1. hydrogen-terminated silicon (100)-(2×1) with one hydrogen atom at each end of every dimer, band of the antisymmetric C-H stretch of CH2 bonded to C and N (one mode per cell) at the reacting site after the step Si-H* + Hf(NEtMe)4 → Si-Hf(NEtMe)3* + HNEtMe, 1.2 nm² cell: r2SCAN+rVV10 (remark: the product may have lower forms) harmonic wavenumber 2935 cm-1, anharmonic vibrational frequency in the Morse approximation 2796 cm-1, harmonic band position after H → D exchange 2171 cm-1